HSE06 run on N_O near the a-HfO2/a-InGaZn4O7 interface, 1.7 Å into the amorphous HfO2 from interface 2, at a site bonded to 3 Hf, Fermi level at the VBM of amorphous InGaZn4O7, against N2 molecules and O2 molecules (remark: one site in one model; includes a wider rearrangement of the stack; not checked against measurements) finished: formation energy (charge -1) = 7.12 eV
ωB97X-D3(BJ) run on the reactant complex of the gas-phase ligand exchange Nb(CH3O)5 + AlCl3 → Nb(CH3O)4Cl + Al(CH3O)Cl2, singlet finished: Nb-O distance (bond that the reaction breaks) = 2.16 Å, Nb-O Mayer bond order (bond that the reaction breaks) = 0.37, Al-Cl distance (bond that the reaction breaks) = 2.13 Å, Al-Cl Mayer bond order (bond that the reaction breaks) = 1.05, Nb-Cl distance (bond that the reaction forms) = 4.04 Å, Nb-Cl Mayer bond order (bond that the reaction forms) = 0.03